First-principles data

Compound	Space group	Case	lab value	Theory	Remark	Result
aluminum monoselenide (AlSe)	C2/m, No. 12	atomically thin sheet, 3 layers	-	r2SCAN+D3(BJ)	-	IP 5.13 eV
In₈Al₄P₁₀SbAs	Cm, No. 8	-	-	DFT-PBEsol	-	calculated density 4.336 g/cm3; ⟨dNN⟩ 2.457 angstrom; length of lattice vector a 14.25 angstrom; lattice parameter b 8.204 angstrom; cell parameter along the c axis 12.31 angstrom; β angle of the conventional unit cell 125.3 deg
silver gallium sulfide (AgGaS₂)	-	(110)-cut slab, about 8 Å thick (on the ordered crystal's own axes)	-	DFT-HSE06	-	IP 6.69 eV
Ga4As3N	P-43m	-	-	DFT-r2SCAN	-	volume 19.4 Å3/atom
NaCl-type cesium hydride	-	-	a = 6.39 Å (rock salt), density 3.42 g/cm³ (rock salt, direct determination)	DFT-PBEsol	-	length of lattice vector a 6.248 angstrom; calculated density 3.647 g/cm3; ⟨dNN⟩ 3.124 angstrom; mean separation ⟨d⟩ between cesium and its 6 closest neighbors 3.124 angstrom
VSiC₂(112̄0) surface	P3m1, No. 156	7.8 Å film	-	DFT (LDA)	-	IP 4.67 eV
Ta2NbGe6	C222	(001) surface, 20.4 Å film	-	PET-OMAD-S (machine-learned potential)	-	γ_surf 1.75 J m⁻²
molybdenum trioxide (MoO₃)	P4/nmm, No. 129	-	-	PET-OMat-S (machine-learned potential)	-	highest phonon frequency at q = 0 for the cell used in the calculation 934.7 cm^-1
ferroelectric lithium tantalate(112̄0) surface	R3c, No. 161	5.1 Å film	-	vdW-DF-C09	-	CBM depth below vacuum 2.45 eV
Al₂NiAg	P2/m, No. 10	-	-	DFT-r2SCAN	doubtful: it includes the strain energy of another functional's geometry	ΔE_mix vs. R3̄m AlAg and R3̄m AlNi 76.77 meV atom⁻¹
SnSiC2	Cm	-	-	SevenNet-l3i5 (machine-learned potential)	-	volume 13.0 Å3/atom
WMoS₃Se	P3m1, No. 156	-	-	revPBE	-	calculated widest DOS gap near the Fermi level EF 0.726 eV; calculated HOMO-LUMO gap 0.726 eV
PtNi₂CuAl₆	P3m1, No. 156	Sn atom occupying an Al lattice site (Sn_Al) (next to 6 Ni), 1 in 18	-	DFT (LDA)	doubtful: it includes the strain energy of another functional's geometry	substitution energy 0.96 eV
B4N3P	Cm	(010) surface, 5.5 Å film	-	DFT-PBE	doubtful: the cells may differ in a second way, such as a distortion that only some of them made, so their differences needn't come from the stated change	γ_surf -0.05 J m⁻²
LiLa₂FeO₆	R3̄, No. 148	-	-	PBEsol+U	-	highest spin moment of any atom 2.802 μ_B
2H-SiGe(112̄0) surface	-	5.9 Å film, hydrogen-capped	-	DFT-PBEsol	-	IP 5.08 eV